Computed values

When MgZnCd2O4 (Pmmm) is calculated with AM05 (remark: doubtful: the cell and its end members may not have kept one structure), the formation energy referenced to the Pmmm phases of MgCd3O4 and MgZn3O4 is 84.10 meV per atom.